DFT results

## FeBi3O7(001) [P2_1, #4]
r2SCAN+U+rVV10 results
surface energy: 0.65 J/m^2

## NbTaTi2C4(100) [I-4m2, #119]
r2SCAN meta-GGA results
surface energy: 1.67 J/m^2

## Mg3S2O12Se(120) [Pnma, #62]
r2SCAN meta-GGA results
remark: perhaps lowered by a distortion
surface energy: 0.77 J/m^2

## ε-NiIn [P6/mmm], (30-31) surface, no spin
r2SCAN meta-GGA results
surface energy: 1.36 J/m^2